Task: estimate the HSE06+D3(BJ) result for 1T-NbS2 [P-3m1] (-0.5% uniaxial strain along [0001]).
Answer: electronic density of states near the Fermi level (within about 0.2 eV) 0.466 states/eV per atom and average Fermi velocity 6.020 10⁵ m/s

Q: What does DFT (LDA) give for Ba2FePbO6 [Fm-3m] (remark: not the ground state)?
A: The electronic density of states near the Fermi level (within about 0.2 eV) is 0.266 states/eV per atom, the near-E_F spin polarization is -62.93 % and the highest spin moment of any atom is 2.664 μ_B.

Q: What does r2SCAN+D3(BJ) give for LiCoCl3 [Cmc2_1] (ISPIN = 1)?
A: The ΔE vs. the FM-initialized calculation is 2124 meV per Co atom.

Q: What does MS1 give for AgCuAl2S4 [I-42m] (biaxially strained by +1.5% in the (001) plane, cell otherwise fixed)?
A: The electron band mass is 0.25 m_e.

Q: What does r2SCAN+D3(BJ) give for ZrTe2 [P6_3mc] (uniaxial strain ∥ [11-20]: +3.6%)?
A: The c-axis length is 13.61 angstrom, the crystal density is 5.971 g/cc, the mean nearest-neighbour distance is 2.896 angstrom, the d_min(Zr–first shell) is 2.894 angstrom, the maximum first-shell Zr–neighbour separation r_max is 2.928 angstrom and the average transverse strain is -0.789 %.
As measured, unstrained ZrTe2 (P-3m1) has a density of 6.38 g/cm³.

Q: What does DFT (LDA) give for CsCl-type FeAl (biaxially strained by +0.8% in the (111) plane)?
A: The net magnetization is 0.3 μ_B/atom.

Task: estimate the DFT-HSE06 result for Ga3PBi2 [P4/mmm] (remark: without LO-TO splitting).
Answer: highest-frequency Γ mode without LO–TO splitting 178 cm⁻¹

Task: estimate the MACE-MPA-0 (machine-learned potential) result for Ba5Hf4O13 [I4/mmm].
Answer: atomic volume 16 A^3/atom

Task: estimate the MACE-MPA-0 (machine-learned potential) result for CaRuPb2O6 [R3] (R3 ordering, 43% unlike pairs).
Answer: atomic volume 14 A^3/atom

Q: What does vdW-DF-C09 give for TiBi2FeO6 [R-3]?
A: The net magnetization is 0.4 μ_B/atom.

Task: estimate the DFT (LDA) result for CaAg6Sn2 [P4/mmm].
Answer: atomic volume 20 A^3/atom

Q: What does DFT-PBEsol give for Sc5Co4Pd [P4/mmm] (biaxially strained by -3% in the (001) plane, cell otherwise fixed)?
A: The electronic density of states near the Fermi level (within about 0.2 eV) is 0.418 states/eV per atom and the mean in-plane normal stress in the tension-positive convention is -10.14 GPa.

Q: What does DFT-r2SCAN give for Mg2Pb2SnSe5 [I4/mmm]?
A: The formation enthalpy is -0.9 eV atom⁻¹.

Q: What does MS1 give for Y5Zr3N8 [R-3m]?
A: The electronic density of states near the Fermi level (within about 0.4 eV) is 0.209 states/eV per atom.

Task: estimate the DFT-PBEsol result for ScTaO4 [Cmmm] (remark: without LO-TO splitting).
Answer: highest-frequency Γ mode without LO–TO splitting 813 cm⁻¹

Q: What does DFT-r2SCAN give for SrNiCuAu [Pm] (biaxially strained by +1% in the (100) plane)?
A: The maximum first-shell Au–neighbour separation r_max is 3.334 angstrom and the out-of-plane strain ε_⊥ for the (100) orientation is -1.035 %.

Q: What does DFT-r2SCAN give for double perovskite NaLa2TaO6 (biaxially strained by -1.5% in the (001) plane)?
A: The strain energy per atom is 4.331 meV per atom and the mean in-plane normal stress in the tension-positive convention is -3.227 GPa.

Task: estimate the optB88-vdW result for C12H8N2O4 [P-1].
Answer: theoretical E_g (direct) 2.300 eV

Q: What does DFT-PBEsol give for CsNa2P [R-3m] (remark: without LO-TO splitting)?
A: The highest-frequency Γ mode without LO–TO splitting is 220 cm⁻¹.

Task: estimate the SevenNet-l3i5+D3(BJ) (machine-learned potential) result for MgHg4Zn2S7 [Imm2].
Answer: atomic volume 23 A^3/atom

Q: What does MN12-SX give for CrGeO3 [Pmma] (magnetic moments reversed on every other (100) plane)?
A: The net magnetization is 0.0 μ_B/atom.

Task: estimate the DFT-r2SCAN result for Gd2Pd6In [P-3m1] (uniaxial strain ∥ [0001]: +0.75%) (remark: doubtful).
Answer: electronic density of states near the Fermi level (within about 0.2 eV) 0.355 states/eV per atom

Task: estimate the DFT-PBEsol result for AlWTiHf2N5 [Imm2].
Answer: atomic volume 10 A^3/atom

Task: estimate the DFT-HSE06 result for La2FeZnO6 [R-3] (remark: doubtful: the run may have ended in a false, metastable or unconverged electronic or spin state).
Answer: theoretical bandgap energy 2.1 eV

Task: estimate the DFT-PBEsol result for CaP2O4 [I4/mmm].
Answer: atomic volume 12 A^3/atom

Q: What does DFT-r2SCAN give for Sc4AsO4 [I4/m]?
A: The electronic density of states near the Fermi level (within about 0.2 eV) is 0.257 states/eV per atom.

Task: estimate the DFT-PBEsol result for Na2SrBe2F8 [R-3m] (+3.6% shear deformation between [11-20] and [1-100]).
Answer: electron band mass 0.55 m_e

Task: estimate the DFT-PBEsol result for ZrTiIr4Cu2 [P4/mmm] (at 2 GPa).
Answer: atomic volume 14 A^3/atom

Q: What does AM05 give for Sr2MnReO6 [Fm-3m] (at 8 GPa) (remark: doubtful)?
A: The net magnetization is 0.1 μ_B/atom.
Experiment gives Sr2MnReO6 (double perovskite, P21/c) at ambient pressure a saturation moment per atom of 0.28 μB (4.2 K, at 5 T).

Q: What does DFT (LDA) give for NbInF3 [Pm-3m]?
A: The electronic density of states near the Fermi level (within about 0.2 eV) is 1.150 states/eV per atom.

Q: What does DFT-r2SCAN give for anti-Ruddlesden–Popper Ca4As2O?
A: The atomic volume is 23 A^3/atom.

Q: What does r2SCAN+rVV10 give for La2NiO4 [I4/mmm] (remark: doubtful: it includes the strain energy of another functional's geometry)?
A: The formation enthalpy is -3.1 eV atom⁻¹.